First-principles data

[r2SCAN+rVV10] tetragonal Cu3GeSe4 [I-42m, No. 121]: volume = 20.8 Å³/atom
[LDA] (111)-oriented tetragonal CaB4 surface [P4/mbm, No. 127]: surface energy = 2.16 J/m2